First-principles data

formula & space group & functional & atomic volume [A^3/atom] \\
\hline
Cr10FeCo & I4/mmm & SevenNet-0 (machine-learned potential) & 11.6 \\